The F–S complex (Fᵢ–S_O) in alpha-quartz silicon dioxide in P3₂21, trigonal (most stable configuration of each charge state) was studied in HSE06 (remark: the supercell may bias an open shell's anisotropy; not checked against measurements), where its biaxial strain coefficient of the formation energy, (001) plane, tensile strain positive, charge state q = 0 equals -170 meV/%, its strain sensitivity of the defect formation energy under [100] uniaxial tensile stress, signed minimum over orientations (q = 0) equals -105 meV/% and its rate of change of the formation energy with uniaxial-stress tensile strain along [100], q = 0, highest value over orientations equals -41 meV/%. Within HSE06, N on O's site next to Zr on Al's site in α-Al2O3 in R-3c (in its lowest form at each charge) (remark: the supercell may bias an open shell's anisotropy; not checked against measurements) is found to have a linear strain dependence of the formation energy under in-plane biaxial tension on (001), defect charge +1, Fermi level pinned at the valence band edge of -271 meV/%, a minimum ∂E_form/∂ε over orientations, uniaxial tension along [100] with lateral relaxation, charge state +1, Fermi level at Ev of -112 meV/% and a maximum strain derivative of the defect formation energy over orientations, uniaxial tension along [100], charge state +1, Fermi level at the VBM of -85 meV/%. The W–Sn complex (W_Hf–Sn_Hf) in monoclinic hafnium dioxide (most stable configuration of each charge state) was studied in r²SCAN (remark: the supercell may bias an open shell's anisotropy; not checked against measurements), where its linear strain dependence of the formation energy under in-plane biaxial tension on (001), defect charge +1, Fermi level pinned at the valence band edge equals 145 meV/% and its strain coefficient of the formation energy for uniaxial stress along [100], tension positive, charge state q = +1, EF = VBM equals 54 meV/%. Within DD-r²SCAN, the Zn–Sn complex (Zn_Ga–Sn_Ga) in beta-gallia (most stable configuration of each charge state) (remark: the pair may not be bound; the supercell may bias an open shell's anisotropy; not checked against measurements) is found to have a linear strain dependence of the formation energy under in-plane biaxial tension on (001), defect charge +2, Fermi level pinned at the valence band edge of -213 meV/% and a strain coefficient of the formation energy for uniaxial stress along [100], tension positive, charge state q = +2, EF = VBM of -57 meV/%.